Simulation summary

Compound  Symmetry  Case  Method  Remark  Formation energy [eV per atom]
zirconium vanadium telluride (Zr₂VTe₆)  C2/m  atomically thin sheet, 1L nanosheet  r2SCAN+rVV10  doubtful: it includes the strain energy of another functional's geometry  -0.74
Mg₄W₃TeO₁₆  C2  -  HSE06 hybrid DFT  -  -2.28
K6ZnCdH10  I-42m  -  r2SCAN+D3(BJ)  -  -0.30
Sc3RhNi2Si3  Amm2  -  PET-OMat-S (machine-learned potential)  -  -0.90
ordered Bi₂Mo₀.₅W₀.₅O₆  Cm  -  DFT-LDA  doubtful: it includes the strain energy of another functional's geometry  -1.97
ordered SrNiSn₀.₅Si₀.₂₅Ge₁.₂₅  Cm  -  r2SCAN meta-GGA  -  -0.51
ordered Hf₀.₄Zr₀.₆S₀.₂Se₁.₈  Cm  -  DFT-LDA  doubtful: it includes the strain energy of another functional's geometry  -1.43
BSe  R3m  -  rVV10  -  -0.11
Ba2Sn3O8  C2/m  -  PBEsol+D3  -  -2.30
CaAuInGa  Cmc21  -  r2SCAN-L  doubtful: it includes the strain energy of another functional's geometry  -0.54
SrPdGa4  Cmcm  -  GGA-PBEsol  -  -0.51
Mg4Zr4ZnCd  Cmmm  -  TPSS  doubtful: it includes the strain energy of another functional's geometry  -0.06
BaSrZn₄AlSn₃  I2₁2₁2₁  -  r2SCAN+SOC  doubtful: it includes the strain energy of another functional's geometry  -0.40
aluminum carbide (Al₂C)  P3̄m1  -  GGA-PBEsol  -  -0.02
ordered Cd₀.₂₅Zn₀.₅Hg₀.₂₅S₀.₇₅Se₀.₂₅  P1  -  PBEsol+D3  doubtful: it includes the strain energy of another functional's geometry  -0.61
gold tin antimonide (AuSn₂Sb)  R3̄m  -  TM  doubtful: it includes the strain energy of another functional's geometry  -0.09